First-principles data

PBEsol gives cubic VW3 (Fm-3m) a density of states within about 0.2 eV of the Fermi energy of 0.417 states/eV per atom and an average electron speed at the Fermi level of 7.066 10⁵ m/s.

LDA gives CaF2-type NiSi2 a density of states within about 0.2 eV of the Fermi energy of 0.296 states/eV per atom and an average electron speed at the Fermi level of 6.778 10⁵ m/s.

vdW-DF3-opt1 gives the (100) surface plane of orthorhombic WRhPt (Imm2) (d_slab = 6.8 Å) a density of states within about 0.2 eV of the Fermi energy of 1.021 states/eV per atom.

HSEsol+SOC predicts that the (100) surface plane of tetragonal SrRuZnP (P4/nmm) (d_slab = 11.8 Å) has a density of states within about 0.2 eV of the Fermi energy of 0.308 states/eV per atom.

r2SCAN+rVV10 gives the (10-10) surface plane of rhombohedral Mg4NiAu2 (R-3m) (d_slab = 5.2 Å) a density of states within about 0.2 eV of the Fermi energy of 0.452 states/eV per atom.

PBEsol gives a slab cut parallel to the (10-10) plane of LaNi2Ga (thickness: approx. 11 Å, indexing: ordered cell, substitution: Ce for outermost La) a density of states within about 0.2 eV of the Fermi energy of 0.981 states/eV per atom, a spin polarisation of the electronic states near the Fermi level of 16.34 % and a maximum atom-resolved spin moment of 0.169 Bohr magnetons.

MS-PBEl gives the (110) surface plane of tetragonal WFePt2 (P4/mmm) (d_slab = 7.7 Å) a density of states within about 0.2 eV of the Fermi energy of 0.705 states/eV per atom, a spin polarisation of the electronic states near the Fermi level of -18.18 % and a maximum atom-resolved spin moment of 3.248 Bohr magnetons.

r²SCAN predicts that the (110) surface plane of orthorhombic YScGe2 (Pmc21) (d_slab = 9.4 Å) has a density of states within about 0.2 eV of the Fermi energy of 0.409 states/eV per atom.